Computed values

Within r²SCAN+rVV10, a surface Ir atom (bonded to 9 Ir, and to 2 C of the adsorbate; 1.0 Å below the adsorbate-free surface's top heavy atom) beside intact adsorbed pyrrole on Ir(111), with a quarter layer of O in fcc hollows (2×2) (coverage 0.98 per nm²) (remark: a bond of the surface opens) is found to have a smallest bonded Ir–Ir distance of 2.69 Å, a max. Ir-Ir bond distance of 2.88 Å, a closest Ir–C contact distance to the adsorbate of 2.16 Å and a longest Ir–C(ads) bond length of 2.23 Å.